## InGaZnO4 quenched into the amorphous state at 3 K ps⁻¹, O atom (bonded to 2 In, 1 Ga and 1 Zn at 1.91 to 2.20 Å), defect-free, quenched sample 4
LAK on r2SCAN geometries results
remark: such values missed their lab check; a learned potential made the glass
¹⁷O QCC (C_Q): 1.12 MHz